crystal  case  theory  remark  result
O interstitial in amorphous In-Ga-Zn-O (In:Ga:Zn = 3:2:1)  mean over 3 sites with 1 In + 1 Ga + 1 Zn around the defect's anion, Fermi level at the conduction band minimum, against ½O2  hybrid DFT (HSE06)  a learned potential made the glass; not checked against measurements, and a related check on crystals missed  formation energy of the defect in the -2 charge state -0.68 eV
SiH2* on Si-terminated PtSi(011) (setting with b < a < c)  -  RPBE//rev-vdW-DF2  the same calculation in rev-vdW-DF2 missed its lab check  energy of formation from SiH4(g) and H2(g) -0.11 eV
cyclo-[CH(SiCl)CHCHCHCH] on Si-terminated Mo3Si(110)  -  r²SCAN+rVV10//rev-vdW-DF2  the same calculation in rev-vdW-DF2 missed its lab check  E_f (vs. HCl(g), SiH4(g), CH4(g), H2(g)) 4.26 eV
N on O's site in amorphous In-Zn oxide (In:Zn = 1:3)  at an O site originally bonded to Zn at 1.92 Å, Zn at 2.15 Å, In at 2.17 Å, In at 2.43 Å, Fermi level at the conduction band minimum, against ½N2 and ½O2  hybrid DFT (HSE06)  a learned potential made the glass; not checked against measurements, and a related check on crystals missed; one site in one model  formation energy of the defect in the +1 charge state 5.43 eV
Co(CH2CHCH2)(CO) adsorbed on Co/Si-terminated CoSi(100) precovered with 12.8 Si per nm²  1.17 nm² cell  optB88-vdW//rev-vdW-DF2  the same calculation in rev-vdW-DF2 missed its lab check on clean surfaces  formation energy ΔEf with respect to solid cobalt and gaseous CH4, H2O and H2 3.41 eV; coverage-induced change in adsorption energy from the clean surface (positive if weaker) 0.29 eV
MoO(C6H6) on Mo(110) with 10.7 preadsorbed O atoms per nm²  1.12 nm² of surface per periodic cell  r²SCAN+rVV10//rev-vdW-DF2  the same calculation in rev-vdW-DF2 missed its lab check on clean surfaces; the layer rearranges into a higher form than its reference, and a lower one may exist; the layer has a lower arrangement that the search missed  formation energy ΔEf with respect to solid molybdenum and gaseous CH4, H2O and H2 5.08 eV
cyclo[C(CHC)CCHCHCCH(O)] adsorbed on Ru(10-15)  -  r²SCAN+rVV10//rev-vdW-DF2  the same calculation in rev-vdW-DF2 missed its lab check  formation energy referenced to gas-phase CH4, H2O and H2 9.00 eV
O interstitial in amorphous In-Ga-Zn-O (In:Ga:Zn = 10:1:1)  site whose q = 0 optimized structure is a peroxide, cation distances 2.10 Å (Zn) and 2.28 Å (In) for one O, 2.18, 2.19 and 2.37 Å (all In) for the other, n-type limit with EF at the CBM, ½O2 reservoir  hybrid DFT (HSE06)  a learned potential made the glass; not checked against measurements, and a related check on crystals missed; one site in one model  formation energy of the defect in the 0 charge state 1.07 eV
V_O in a-In-Ga-O (In:Ga = 1:2)  averaged over sites, EF = CBM, ½O2 reference  DFT (r2SCAN)  a learned potential made the glass; not checked against measurements; some of its traps are shallow in r2SCAN, and may ionise in a larger cell  formation energy of the defect in the 0 charge state 3.83 eV
amorphous In2O3 containing an O_i defect  at a site where it rests at charge 0 as a peroxide ion, with O bonded to In at 2.17 Å, In at 2.46 Å, In at 2.46 Å, and O bonded to In at 2.12 Å, In at 2.22 Å, Fermi level at the conduction band minimum, against ½O2  HISS  a learned potential made the glass; not checked against measurements, and a related check on crystals missed; a single hole may be bound too weakly; one site in one model; includes a lasting rearrangement of the glass  formation energy of the defect in the -1 charge state 0.68 eV
B adatom on the Al-terminated (100) surface of RuAl  -  optB88-vdW//rev-vdW-DF2  the same calculation in rev-vdW-DF2 missed its lab check  energy of formation from BH3(g) and H2(g) 0.77 eV
TiF2 on the Al-terminated (110) surface of Al3Ti  -  rev-vdW-DF2  this method missed its lab check  energy of formation from Ti(s), HF(g) and H2(g) -3.75 eV
MoCp adsorbed on Mo/Si-terminated tetragonal MoSi2(110)  -  RPBE//rev-vdW-DF2  the same calculation in rev-vdW-DF2 missed its lab check  energy of formation from Mo(s), CH4(g) and H2(g) 6.19 eV
Ir(cyclo[CCH2CH2CHCHCH2CH2CH])(MeCp) adsorbed on Ir(211)  -  r²SCAN+rVV10//rev-vdW-DF2  the same calculation in rev-vdW-DF2 missed its lab check; some starts fell apart, so it may be short-lived  energy of formation from Ir(s), CH4(g) and H2(g) 10.74 eV
F interstitial in amorphous In-Ga-Zn-O (In:Ga:Zn = 2:3:1)  fluoride site at q = -1, F–In bond lengths 2.08, 2.14 and 2.63 Å, EF at the CBM, referenced to ½F2  HSE06 (relaxed in HSE06)  a learned potential made the glass; not checked against measurements; one site in one model  formation energy of the defect in the -1 charge state -3.11 eV
Ti(HN(CH3)2)(NH2)Cp adsorbed on N/Ti-terminated TiN(100)  -  rev-vdW-DF2  this method missed its lab check  formation energy ΔEf with respect to solid titanium and gaseous CH4, NH3 and H2 4.45 eV